| compound | symmetry | system | functional | remark | highest Γ-point phonon frequency [1/cm] |
|---|---|---|---|---|---|
| Ge2Si | Imm2 | at 4 GPa | GFN1-xTB (tight binding) | without LO-TO splitting | 355 |